Calculated properties

According to BEEF-vdW, interstitial B in L12 LaPd3 has a binding energy of a single interstitial B atom of 0.50 eV, a change in cell volume induced by one extra boron atom of 5.9 Å³ and a ΔM_tot of the cell on adding one B atom of 0.00 μ_B.